Simulation summary

Ag3VS3Te in R3m by rSCAN (remark: doubtful: it includes the strain energy of another functional's geometry) -> ΔHf -0.42 eV/atom
NbMo5N3 in P3m1 by PET-OMAD-S (machine-learned potential) -> mean atomic volume 11.9 A^3/atom
IrTi4Al5 in P4/mmm by r²SCAN -> density of states N(E) averaged over approximately EF ± 0.2 eV 0.747 states/eV per atom, G_VRH 84.20 GPa, Hill Young's modulus EH 209.0 GPa, elastic stiffness c11 254.4 GPa, elastic stiffness c12 62.73 GPa, elastic stiffness c13 100.9 GPa
bcc Ar in Im-3m by mTASK -> me* 0.61 m0 [experiment: Ar (solid, Fm-3m): electron mass = 0.5 m_e (from Wannier series of Xe impurity, impurity exciton spectra)]
C16H30Si2 in P-1, at 1.5 GPa by sX-LDA -> calculated minimum direct band gap 4.409 eV
Al2B5N4P3 in R3m, same cell size and shape as Al2B5N4As3 by r2SCAN+rVV10 -> density of states N(E) averaged over approximately EF ± 0.4 eV 0.118 states/eV per atom
Rb2TlPO4 in Imm2, same cell size and shape as K2TlPO4 by HSE -> onset of the high-absorption region (α ≥ 10/μm) 5.520 eV, reflectance R at λ = 589 nm 7.429 %, real refractive index (589 nm) 1.749, imaginary part of the refractive index at 589 nm 0.000, real refractive index (193 nm) 2.041, imaginary part of the refractive index at 193 nm 0.478
ZrTi2SnS8 in P3m1 by LDA -> me* 1.04 m0